DFT results

We ran DFT (r2SCAN) on an added fluorine atom in amorphous TaC (mean of the per-cell values) (remark: not checked against measurements; a site's energy may be too low, if the glass itself settled; a most stable site has a host atom moved to another place, and a lower one may have been missed; an unconverged hop may be higher; leaves out a cell with no converged saddle; a learned potential made the glass) and found that its ΔE_ZPE for the activation energy of diffusion is 0.00 eV.